Simulation summary

InN (space group P63mc) with 1.39% C occupancy of the In sites (4.5×10²⁰ C atoms per cm³), q = 0 dopants in a periodic supercell, undoped-host r2SCAN lattice parameters, site symmetry Cs, scalar-relativistic | DFT (r2SCAN) (remark: not checked against measurements) | band velocity at the Fermi surface normalized to the undoped band's (corrected for the dopant array's band folding): 0.97 | spectral weight retained by the unfolded band at EF: 92 % | C-projected weight of the band at EF: 0.4 % | band weight on replaced host atom (undoped, at FS): 0.6 %
GaAlAs2 (P-4m2) with S on 6.25% of the As sites (1.4×10²¹ cm⁻³), ordered alloy, periodic array of neutral dopants, at the undoped r2SCAN lattice, no spin-orbit coupling | TASK on r²SCAN geometries (remark: not checked against measurements) | band velocity at the Fermi surface normalized to the undoped band's (corrected for the dopant array's band folding): 0.95 | spectral weight retained by the unfolded band at EF: 88 % | S-projected weight of the band at EF: 5.5 % | band weight on replaced host atom (undoped, at FS): 2.5 %
ZnO (space group P63mc) with 1.39% Ta occupancy of the Zn sites (5.9×10²⁰ Ta atoms per cm³), neutral dopants in a periodic supercell, lattice constants fixed at the undoped r2SCAN values, 3m site symmetry, without SOC | LAK on r²SCAN geometries (remark: not checked against measurements; another form is close in energy, and other methods may prefer it) | band velocity at the Fermi surface normalized to the undoped band's (corrected for the dopant array's band folding): 0.89 | spectral weight retained by the unfolded band at EF: 76 % | Ta-projected weight of the band at EF: 0.9 % | band weight on replaced host atom (undoped, at FS): 0.7 %
bulk InSb (F-43m) in which 3.12% of the indium sites are occupied by cadmium (impurity density 4.5×10²⁰ cm⁻³), ordered doping with neutral centers, lattice parameters constrained to undoped r2SCAN+rVV10 values, excluding spin-orbit coupling | DFT (r2SCAN) (remark: not checked against measurements) | band velocity at the Fermi surface normalized to the undoped band's (corrected for the dopant array's band folding): 0.99 | spectral weight retained by the unfolded band at EF: 96 % | Cd-projected weight of the band at EF: 1.5 % | band weight on replaced host atom (undoped, at FS): 0.7 %
α-Ga2O3 (R-3c) with Cl on 2.08% of the O sites (1.3×10²¹ cm⁻³), periodic array of neutral dopants, at the undoped r2SCAN lattice, no spin-orbit coupling | TASK on r²SCAN geometries (remark: not checked against measurements) | band velocity at the Fermi surface normalized to the undoped band's (corrected for the dopant array's band folding): 0.99 | spectral weight retained by the unfolded band at EF: 98 % | Cl-projected weight of the band at EF: 1.0 % | band weight on replaced host atom (undoped, at FS): 1.0 %
bulk AlAs (F-43m) in which 3.12% of the arsenic sites are occupied by sulfur (impurity density 6.8×10²⁰ cm⁻³), periodic charge-neutral doping, pristine r2SCAN lattice constants, SOC not included | TASK on r²SCAN geometries (remark: not checked against measurements) | band velocity at the Fermi surface normalized to the undoped band's (corrected for the dopant array's band folding): 0.99 | spectral weight retained by the unfolded band at EF: 94 % | S-projected weight of the band at EF: 3.7 % | band weight on replaced host atom (undoped, at FS): 1.4 %
diamond (Fd-3m) with Ge on 0.781% of the C sites (1.4×10²¹ cm⁻³), periodic array of neutral dopants, at the undoped r2SCAN lattice, no spin-orbit coupling | HSE06 on r²SCAN geometries (remark: not checked against measurements) | conduction band velocity normalized to the undoped band's at the level one electron per dopant would reach (corrected for the dopant array's band folding): 1 | conduction-band unfolding weight at the nominal Fermi energy for one electron per impurity: 90 % | Ge contribution to the conduction band at the energy reached by filling it with one electron per dopant: 1.6 % | host CB weight on the substitution site before doping (at EF for one electron per dopant): 0.8 %
Te-doped AlSb (F-43m, 6.25% of Sb sites substituted, 1.1×10²¹ cm⁻³), ordered doping with neutral centers, lattice parameters constrained to undoped r2SCAN+rVV10 values, excluding spin-orbit coupling | HSE06 on r²SCAN geometries (remark: not checked against measurements) | band velocity at the Fermi surface normalized to the undoped band's (corrected for the dopant array's band folding): 0.99 | spectral weight retained by the unfolded band at EF: 95 % | Te-projected weight of the band at EF: 5.6 % | band weight on replaced host atom (undoped, at FS): 3.4 %
4H-SiC (P63mc) with Bi on 0.781% of the Si sites (3.8×10²⁰ cm⁻³), periodic array of neutral dopants, site beside 4 C (quasi-cubic), at the undoped r2SCAN lattice, site symmetry 3m, no spin-orbit coupling | TASK on r²SCAN geometries (remark: not checked against measurements; another form is close in energy, and other methods may prefer it) | conduction band velocity normalized to the undoped band's at the level one electron per dopant would reach (corrected for the dopant array's band folding): 0.97 | conduction-band unfolding weight at the nominal Fermi energy for one electron per impurity: 77 % | Bi contribution to the conduction band at the energy reached by filling it with one electron per dopant: 2.5 % | host CB weight on the substitution site before doping (at EF for one electron per dopant): 0.4 %
β-Ga2O3:Bi (C2/m) with [Bi] = 3.2×10²¹ cm⁻³ (8.33% of the Ga sites), periodic supercell, dopant charge state q = 0, site next to 6 O, undoped r2SCAN cell parameters, SOC not included | DFT (r2SCAN) (remark: not checked against measurements) | conduction band velocity normalized to the undoped band's at the level one electron per dopant would reach (corrected for the dopant array's band folding): 0.87 | conduction-band unfolding weight at the nominal Fermi energy for one electron per impurity: 68 % | Bi contribution to the conduction band at the energy reached by filling it with one electron per dopant: 7.5 % | host CB weight on the substitution site before doping (at EF for one electron per dopant): 4.0 %
bulk BP (F-43m) in which 1.56% of the phosphorus sites are occupied by germanium (impurity density 6.7×10²⁰ cm⁻³), periodic charge-neutral doping, pristine r2SCAN lattice constants, SOC not included | TASK on r²SCAN geometries (remark: not checked against measurements) | band velocity at the Fermi surface normalized to the undoped band's (corrected for the dopant array's band folding): 0.95 | spectral weight retained by the unfolded band at EF: 87 % | Ge-projected weight of the band at EF: 5.0 % | band weight on replaced host atom (undoped, at FS): 0.9 %
γ-InSe:Zn (R3m) with 6.25% of In replaced by Zn (1.1 × 10^21 cm^-3), layered bulk, q = 0 dopants in a periodic supercell, site adjacent to 3 Se and 1 In on the −z side of its layer, cell fixed at the host r2SCAN+rVV10 lattice, dopant site 3m, spin-orbit coupling not included | TASK on r²SCAN+rVV10 geometries (remark: not checked against measurements; another form is close in energy, and other methods may prefer it; the mass is rough, as the band is strongly mixed) | band velocity at the Fermi surface normalized to the undoped band's (corrected for the dopant array's band folding): 1.03
In-site-doped In2O3 (Ia-3) with [Nb]/([Nb] + [In]) = 1.56% (4.8×10²⁰ cm⁻³), ordered neutral dopants, site CN = 6 (O neighbors), undoped-host lattice (r2SCAN), site sym. 2, w/o SOC | TASK on r²SCAN geometries (remark: not checked against measurements) | band velocity at the Fermi surface normalized to the undoped band's (corrected for the dopant array's band folding): 0.96 | spectral weight retained by the unfolded band at EF: 93 % | Nb-projected weight of the band at EF: 3.0 % | band weight on replaced host atom (undoped, at FS): 0.9 %
orthorhombic Pmc2₁ MgZnO2 with H at 1.3×10²¹ cm⁻³ on 3.12% of O sites, ordered alloy, periodic array of neutral dopants, site beside 2 Mg and 2 Zn, at the undoped r2SCAN lattice, site symmetry m, no spin-orbit coupling | HSE06 on r²SCAN geometries (remark: not checked against measurements; another form is close in energy, and other methods may prefer it) | band velocity at the Fermi surface normalized to the undoped band's (corrected for the dopant array's band folding): 0.82 | spectral weight retained by the unfolded band at EF: 78 % | H-projected weight of the band at EF: 0.9 % | band weight on replaced host atom (undoped, at FS): 2.0 %
GaN (space group P63mc) with 1.39% B occupancy of the Ga sites (6.1×10²⁰ B atoms per cm³), periodic charge-neutral doping, pristine r2SCAN lattice constants, SOC not included | LAK on r²SCAN geometries (remark: not checked against measurements) | conduction band velocity normalized to the undoped band's at the level one electron per dopant would reach (corrected for the dopant array's band folding): 0.99 | conduction-band unfolding weight at the nominal Fermi energy for one electron per impurity: 99 % | B contribution to the conduction band at the energy reached by filling it with one electron per dopant: 0.3 % | host CB weight on the substitution site before doping (at EF for one electron per dopant): 0.5 %
α-Ga2O3 (R-3c) with Sn at 6.25% of the Ga positions and a dopant density of 2.6 × 10²¹ /cm³, periodic charge-neutral doping, pristine r2SCAN lattice constants, SOC not included | DFT (r2SCAN) (remark: not checked against measurements) | band velocity at the Fermi surface normalized to the undoped band's (corrected for the dopant array's band folding): 0.97 | spectral weight retained by the unfolded band at EF: 81 % | Sn-projected weight of the band at EF: 16 % | band weight on replaced host atom (undoped, at FS): 3.2 %
bulk BP (F-43m) in which 1.56% of the boron sites are occupied by tin (impurity density 6.7×10²⁰ cm⁻³), periodic charge-neutral doping, pristine r2SCAN lattice constants, SOC not included | HSE06 on r²SCAN geometries (remark: not checked against measurements) | band velocity at the Fermi surface normalized to the undoped band's (corrected for the dopant array's band folding): 1 | spectral weight retained by the unfolded band at EF: 87 % | Sn-projected weight of the band at EF: 4.5 % | band weight on replaced host atom (undoped, at FS): 0.6 %
Mg-doped AlP (F-43m, 6.25% of Al sites substituted, 1.5×10²¹ cm⁻³), periodic charge-neutral doping, pristine r2SCAN lattice constants, SOC not included | TASK on r²SCAN geometries (remark: not checked against measurements) | band velocity at the Fermi surface normalized to the undoped band's (corrected for the dopant array's band folding): 0.90 | spectral weight retained by the unfolded band at EF: 72 % | Mg-projected weight of the band at EF: 1.5 % | band weight on replaced host atom (undoped, at FS): 1.0 %
bulk AlP (F-43m) in which 3.12% of the aluminum sites are occupied by zinc (impurity density 7.6×10²⁰ cm⁻³), periodic charge-neutral doping, pristine r2SCAN lattice constants, SOC not included | HSE06 on r²SCAN geometries (remark: not checked against measurements) | band velocity at the Fermi surface normalized to the undoped band's (corrected for the dopant array's band folding): 0.99 | spectral weight retained by the unfolded band at EF: 82 % | Zn-projected weight of the band at EF: 4.1 % | band weight on replaced host atom (undoped, at FS): 0.5 %
α-Ga2O3 (R-3c) with Si on 1.56% of the Ga sites (6.5×10²⁰ cm⁻³), periodic array of neutral dopants, at the undoped r2SCAN lattice, no spin-orbit coupling | LAK on r²SCAN geometries (remark: not checked against measurements) | band velocity at the Fermi surface normalized to the undoped band's (corrected for the dopant array's band folding): 1 | spectral weight retained by the unfolded band at EF: 99 % | Si-projected weight of the band at EF: 0.5 % | band weight on replaced host atom (undoped, at FS): 0.9 %
bulk GaAs (F-43m) in which 3.12% of the arsenic sites are occupied by tin (impurity density 6.9×10²⁰ cm⁻³), periodic charge-neutral doping, pristine r2SCAN lattice constants, SOC not included | TASK on r²SCAN geometries (remark: not checked against measurements; the mass is rough, as the band is strongly mixed) | band velocity at the Fermi surface normalized to the undoped band's (corrected for the dopant array's band folding): 1.01
InGaZnO4 (R3m) with Sb on 25% of the Zn sites (3.1×10²¹ cm⁻³), crystal with Ga and Zn in separate layers, periodic array of neutral dopants, at the undoped r2SCAN lattice, site symmetry 1, no spin-orbit coupling | LAK on r²SCAN geometries (remark: not checked against measurements; the host is distorted throughout the cell; another form is close in energy, and other methods may prefer it) | band velocity at the Fermi surface normalized to the undoped band's (corrected for the dopant array's band folding): 0.83 | spectral weight retained by the unfolded band at EF: 75 % | Sb-projected weight of the band at EF: 8.1 % | band weight on replaced host atom (undoped, at FS): 2.0 %
bulk GaSb (F-43m) in which 1.56% of the gallium sites are occupied by magnesium (impurity density 2.7×10²⁰ cm⁻³), ordered doping with neutral centers, lattice parameters constrained to undoped r2SCAN+rVV10 values, excluding spin-orbit coupling | TASK on r²SCAN geometries (remark: not checked against measurements) | band velocity at the Fermi surface normalized to the undoped band's (corrected for the dopant array's band folding): 0.97 | spectral weight retained by the unfolded band at EF: 97 % | Mg-projected weight of the band at EF: 0.2 % | band weight on replaced host atom (undoped, at FS): 0.3 %
hexagonal ZnO (P63mc) with Pb substituting for 2.78% of the Zn atoms (1.2×10²¹ cm⁻³), periodic charge-neutral doping, pristine r2SCAN lattice constants, SOC not included | DFT (r2SCAN) (remark: not checked against measurements) | conduction band velocity normalized to the undoped band's at the level one electron per dopant would reach (corrected for the dopant array's band folding): 0.93 | conduction-band unfolding weight at the nominal Fermi energy for one electron per impurity: 80 % | Pb contribution to the conduction band at the energy reached by filling it with one electron per dopant: 3.4 % | host CB weight on the substitution site before doping (at EF for one electron per dopant): 1.2 %
hexagonal MoTe2 (2H, P63/mmc) with 6.25% O occupancy of the Te site (1.6×10²¹ O atoms/cm³), layered crystal in bulk form, neutral dopant superlattice, r2SCAN+rVV10 cell parameters of the undoped host, SOC excluded | HSE06 on r²SCAN+rVV10 geometries (remark: not checked against measurements) | conduction band velocity normalized to the undoped band's at the level one electron per dopant would reach (corrected for the dopant array's band folding): 0.68 | conduction-band unfolding weight at the nominal Fermi energy for one electron per impurity: 70 % | O contribution to the conduction band at the energy reached by filling it with one electron per dopant: 1.4 % | host CB weight on the substitution site before doping (at EF for one electron per dopant): 1.4 %
Ti-doped 3C-SiC (F-43m) with 3.12% of the C sites substituted (1.5×10²¹ cm⁻³), neutral dopants in a periodic supercell, lattice constants fixed at the undoped r2SCAN values, 3m site symmetry, without SOC | HSE06 on r²SCAN geometries (remark: not checked against measurements) | conduction band velocity normalized to the undoped band's at the level one electron per dopant would reach (corrected for the dopant array's band folding): 0.71 | conduction-band unfolding weight at the nominal Fermi energy for one electron per impurity: 56 % | Ti contribution to the conduction band at the energy reached by filling it with one electron per dopant: 20 % | host CB weight on the substitution site before doping (at EF for one electron per dopant): 0.9 %
hexagonal GaN (P63mc) with Sb substituting for 6.25% of the N atoms (2.7×10²¹ cm⁻³), periodic charge-neutral doping, pristine r2SCAN lattice constants, SOC not included | DFT (r2SCAN) (remark: not checked against measurements) | conduction band velocity normalized to the undoped band's at the level one electron per dopant would reach (corrected for the dopant array's band folding): 0.95 | conduction-band unfolding weight at the nominal Fermi energy for one electron per impurity: 56 % | Sb contribution to the conduction band at the energy reached by filling it with one electron per dopant: 0.7 % | host CB weight on the substitution site before doping (at EF for one electron per dopant): 4.1 %
InGaZnO4 (R3m) with Sb on 6.25% of the Ga sites (7.7×10²⁰ cm⁻³), crystal with Ga and Zn in separate layers, periodic array of neutral dopants, at the undoped r2SCAN lattice, site symmetry 3m, no spin-orbit coupling | DFT (r2SCAN) (remark: not checked against measurements; another form is close in energy, and other methods may prefer it) | conduction band velocity normalized to the undoped band's at the level one electron per dopant would reach (corrected for the dopant array's band folding): 0.90 | conduction-band unfolding weight at the nominal Fermi energy for one electron per impurity: 76 % | Sb contribution to the conduction band at the energy reached by filling it with one electron per dopant: 4.0 % | host CB weight on the substitution site before doping (at EF for one electron per dopant): 1.0 %
S-doped AlP (F-43m, 6.25% of P sites substituted, 1.5×10²¹ cm⁻³), periodic charge-neutral doping, pristine r2SCAN lattice constants, SOC not included | DFT (r2SCAN) (remark: not checked against measurements) | band velocity at the Fermi surface normalized to the undoped band's (corrected for the dopant array's band folding): 1.01 | spectral weight retained by the unfolded band at EF: 95 % | S-projected weight of the band at EF: 4.1 % | band weight on replaced host atom (undoped, at FS): 2.7 %
bulk BAs (F-43m) in which 1.56% of the arsenic sites are occupied by germanium (impurity density 5.7×10²⁰ cm⁻³), periodic charge-neutral doping, pristine r2SCAN lattice constants, SOC not included | TASK on r²SCAN geometries (remark: not checked against measurements) | band velocity at the Fermi surface normalized to the undoped band's (corrected for the dopant array's band folding): 0.98 | spectral weight retained by the unfolded band at EF: 94 % | Ge-projected weight of the band at EF: 3.3 % | band weight on replaced host atom (undoped, at FS): 0.9 %
GaAs (F-43m) with Tl on 3.12% of the Ga sites (6.9×10²⁰ cm⁻³), periodic array of neutral dopants, at the undoped r2SCAN lattice, no spin-orbit coupling | DFT (r2SCAN) (remark: not checked against measurements) | conduction band velocity normalized to the undoped band's at the level one electron per dopant would reach (corrected for the dopant array's band folding): 1 | conduction-band unfolding weight at the nominal Fermi energy for one electron per impurity: 98 % | Tl contribution to the conduction band at the energy reached by filling it with one electron per dopant: 3.2 % | host CB weight on the substitution site before doping (at EF for one electron per dopant): 1.9 %
bulk InAs (F-43m) in which 1.56% of the indium sites are occupied by lead (impurity density 2.8×10²⁰ cm⁻³), ordered doping with neutral centers, lattice parameters constrained to undoped r2SCAN+rVV10 values, excluding spin-orbit coupling | TASK on r²SCAN geometries (remark: not checked against measurements; dopant states pin the Fermi level, so the carrier count is an estimate) | band velocity relative to the undoped band's (corrected for the array's band folding, conduction band, at the level that 0.5 electrons per dopant would reach): 0.94 | spectral weight kept by the unfolded band (conduction band, at the level that 0.5 electrons per dopant would reach): 80 % | share of the band on Pb (conduction band, at the level that 0.5 electrons per dopant would reach): 1.8 % | share of the band on the replaced atom before doping (conduction band, at the level that 0.5 electrons per dopant would reach): 0.7 %